According to r2SCAN+rVV10, C6H4N4S (space group Pbcn) has a splitting of the top two valence bands of 0.00 eV.

According to r2SCAN+rVV10, monoclinic C6H4Cl3CsN2O3 (space group #11) has a splitting of the top two valence bands of 0.39 eV.

According to r2SCAN+rVV10, monoclinic C7H6BNO3 (space group #14) has a splitting of the top two valence bands of 0.00 eV.

According to r2SCAN+rVV10, orthorhombic Br5CaKRb2 (space group #71) has a splitting of the top two valence bands of 0.00 eV.

According to r2SCAN, TmAcW2N6 (space group C2/c) has a splitting of the top two valence bands of 0.25 eV.

At the r2SCAN+rVV10 level, monoclinic BeCl4Rb2 (space group #11) shows a splitting of the top two valence bands of 0.02 eV.

At the r2SCAN+rVV10 level, monoclinic PbS4Tl2Zr (space group #15) shows a splitting of the top two valence bands of 0.73 eV.

At the r2SCAN+rVV10 level, C18H32O22Y2 (space group P-1) shows a splitting of the top two valence bands of 0.18 eV.

At the r2SCAN level, KAgTiF6 (space group P312) shows a splitting of the top two valence bands of 0.00 eV.

According to r2SCAN+rVV10, trigonal AgBiCl6Pb (space group #163) has a splitting of the top two valence bands of 0.04 eV.

At the r2SCAN+rVV10 level, orthorhombic Pb4PoS3 (space group #38) shows a splitting of the top two valence bands of 0.00 eV.

At the r2SCAN level, orthorhombic KNbO6Te (space group #46) shows a splitting of the top two valence bands of 0.00 eV.